Computed values

crystal, case, functional, C_Q(⁶⁷Zn) [MHz], spin density integrated over the atom's Voronoi cell [electrons]
wurtzite OZn, "silver–vacancy complex (AgZn–VZn), charge -2, spin 1/2, about Cs symmetry, nucleus: Zn with 4 O at 1.89 to 1.99 Å, 3.19 Å from the atom with the most spin, mean of 2 alike", PBEsol on HSE06 geometries, -11.9, 0.007